- IrSn3Pb (Aem2): DFT (r2SCAN) mean separation ⟨d⟩ between lead and its 2 closest neighbors 2.903 Å
- Rb3KZn2Pb2 (Pm): hybrid DFT (HSE06) mean separation ⟨d⟩ between lead and its 2 closest neighbors 2.684 Å